Within r²SCAN+rVV10, dicobalt hexacarbonyl tert-butylacetylene adsorbed on fluorinated α-Al2O3(0001), with 15.3 bridging F per nm² (coverage 0.73 per nm², intact) is found to have a shortest non-bonded adsorbate H to surface F distance of 2.31 Å and a largest Δd(Co-Co) on adsorption of 0.011 Å.